| Formula | Symmetry | Case | Functional | Remark | Relative change in the (0001) interplanar spacing [%] |
|---|---|---|---|---|---|
| trigonal Ga2InMn3Ni6 | P-3m1 | -1.2% biaxial strain in the (0001) plane | GGA-PBE | - | 1.000 |
| trigonal Ga2Ge2Te5 | P-3m1 | +1.6% biaxial strain in the (0001) plane | rev-vdW-DF2 | - | -1.966 |
| rhombohedral NiRu | R-3m | +1.6% biaxial strain in the (0001) plane | LDA | doubtful | -0.972 |
| trigonal NbS3TeW | P3m1 | -1% biaxial strain in the (0001) plane | PBE+D3(BJ) | - | 0.606 |
| rhombohedral CdMnO6Ti2 | R3 | +1.5% biaxial strain in the (0001) plane | GGA-PBE | - | -1.315 |
| rhombohedral Fe3GaO6 | R3 | +1% biaxial strain in the (0001) plane | GGA-PBE | - | -0.862 |
| O3-CrKS2 | - | -1.2% biaxial strain in the (0001) plane | r²SCAN | - | 0.746 |
| Ba3BPO3 | P63/mmc | +2% biaxial strain in the (0001) plane | GGA-PBEsol | - | -1.580 |
| hexagonal Mo3S8Ti | P-6m2 | -2% biaxial strain in the (0001) plane | r2SCAN+D3(BJ) | - | 0.762 |
| CrTiCN | R3m | -3% biaxial strain in the (0001) plane | GGA-PBEsol | - | 1.837 |
| rhombohedral ordered Cs0.5K0.5Cl | R-3m | -0.5% biaxial strain in the (0001) plane | GGA-PBEsol | - | 0.541 |
| Al2SeS | P-6m2 | -2.4% biaxial strain in the (0001) plane | PBE+D3(BJ) | - | 1.187 |
| hexagonal MoSeTe | P-6m2 | -1% biaxial strain in the (0001) plane | PBE+D3(BJ) | - | 0.436 |
| moissanite-6H (CSi) | - | -1.6% biaxial strain in the (0001) plane | GGA-PBE | - | 0.337 |
| trigonal ordered Sn0.5Si0.5C | P3m1 | +2.4% biaxial strain in the (0001) plane | GGA-PBE | - | -0.667 |
| rhombohedral AlGaO3 | R3c | -0.5% biaxial strain in the (0001) plane | LDA | - | 0.332 |
| rhombohedral ordered In0.6Ga0.4Sb | R3m | -1% biaxial strain in the (0001) plane | GGA-PBEsol | - | 0.594 |
| trigonal Al3CuIrMo3 | P3m1 | +1% biaxial strain in the (0001) plane | GGA-PBEsol | - | -0.612 |
| rhombohedral Bi2ITe | R-3m | -2.4% biaxial strain in the (0001) plane | PBE+D3(BJ) | - | 3.000 |
| rhombohedral ordered In0.5Ga1.5O3 | R3 | +2.4% biaxial strain in the (0001) plane | GGA-PBEsol | - | -1.899 |
| TlSbPBr | R3m | -0.8% biaxial strain in the (0001) plane | GGA-PBEsol | - | 1.044 |
| hexagonal Cl3NiRb | P6_3/mmc | -2% biaxial strain in the (0001) plane | GGA-PBEsol | - | 0.675 |
| hexagonal MnO3Sr | P6_3/mmc | -1.5% biaxial strain in the (0001) plane | GGA-PBE | not the ground state | 0.756 |
| SnC | R3m | +0.75% biaxial strain in the (0001) plane | GGA-PBE | - | -0.251 |
| 1T-PtSe2 | - | -1.5% biaxial strain in the (0001) plane | PBE+D3(BJ) | - | 2.177 |
| trigonal CrSSe | P3m1 | -3% biaxial strain in the (0001) plane | rev-vdW-DF2 | - | 3.506 |
| trigonal ordered W0.5Mo0.5Se2 | P-3m1 | +1.5% biaxial strain in the (0001) plane | PBE+D3(BJ) | - | -0.577 |
| trigonal LaO3Y | P3m1 | +3% biaxial strain in the (0001) plane | GGA-PBEsol | - | -3.637 |
| trigonal In3N6Sc2Y | P3m1 | +1% biaxial strain in the (0001) plane | GGA-PBEsol | - | -0.573 |
| trigonal Al3Pt2 | P-3m1 | -0.8% biaxial strain in the (0001) plane | GGA-PBEsol | - | 0.592 |
| θ-NTa | - | +1.5% biaxial strain in the (0001) plane | GGA-PBE | - | -0.512 |
| trigonal Pt3S6Se2Ti | P3m1 | +2.4% biaxial strain in the (0001) plane | PBE+D3(BJ) | - | -3.084 |